Simulation summary

Formula  Symmetry  Method  Net moment [μB/atom]
Cu₇Fe  #139  PBEsol+SOC  0.36